Within DFT-r2SCAN, Ta-site Zr in IrTaO4 in I41md is found to have an acceptor-related photoluminescence bandwidth (room temperature) of 0.38 eV and a defect electron-phonon coupling strength (Huang-Rhys S) of 4.8.

Within DFT-r2SCAN, S-site P in LuInS3 in R-3 is found to have an acceptor-related photoluminescence bandwidth (room temperature) of 0.39 eV and a defect electron-phonon coupling strength (Huang-Rhys S) of 19.6.

S-site P in InGaS3 in Cmc21 was studied in r2SCAN+rVV10, where its acceptor-related photoluminescence bandwidth (room temperature) equals 0.38 eV and its defect electron-phonon coupling strength (Huang-Rhys S) equals 18.9.

W-site Nb in Bi3Rh3W5O24 in P1 was studied in DFT-r2SCAN, where its acceptor-related photoluminescence bandwidth (room temperature) equals 0.43 eV and its defect electron-phonon coupling strength (Huang-Rhys S) equals 6.4.